We ran r2SCAN+rVV10 on MnZn2P2 (P-3m1, No. 164) and found that its maximum local magnetic moment is 4.33 Bohr magnetons, its magnetization is 0.00 T and its magnetic energy difference ΔE = E_other − E_FM (lowest-energy other order) is -35.8 meV per magnetic atom.
When HfZr3C2 (P-6m2) is calculated with r²SCAN, the crystallographic density D_x is 7.84 g cm⁻³, the energy above the convex hull of competing phases is 89 meV per atom, the crystal binding energy relative to isolated atoms is 7.11 eV atom⁻¹ and the total density of states (TDOS) at E_F is 0.41 per eV per atom.
We ran r2SCAN+rVV10 on As3F (P-3, No. 147) and found that its crystallographic density D_x is 4.15 g cm⁻³, its energy above the convex hull of competing phases is 30 meV per atom and its crystal binding energy relative to isolated atoms is 3.25 eV atom⁻¹.
We ran r2SCAN+U on Cu3FeSc4O9 (P-6m2) and found that its crystallographic density D_x is 4.49 g cm⁻³ and its energy above the convex hull of competing phases is 16 meV per atom.
We ran r2SCAN+rVV10 on HgReCl6 (P-31c, No. 163) and found that its bulk modulus K is 14 GPa.
When ZnPtO2 (P42/m, No. 84) is calculated with r²SCAN, the V/N is 12.4 Å3/atom.
We ran r²SCAN on a LiCaFeN2(11-21) slab (P3m1, No. 156) (remark: may be polar) and found that its surface energy is 1.24 J/m2.
When YGe3N5 (P21/c, No. 14) is calculated with r²SCAN, the V/N is 13.4 Å3/atom.